Simulation summary

Formula	Symmetry	Method	Elastic modulus c24 [GPa]	Elastic modulus c25 [GPa]	Elastic modulus c26 [GPa]	Elastic modulus c34 [GPa]	Elastic modulus c35 [GPa]	Elastic modulus c36 [GPa]
triclinic C6H8Cl2CuN4	P-1, #2	r2SCAN+rVV10	8.3	-0.5	1.5	3.4	-1.4	-1.5